crystal & space group & method & cell volume per atom [A^3/atom] \\
\hline
TiSi (titanium monosilicide) & No. 63 & PBEsol & 14.5 \\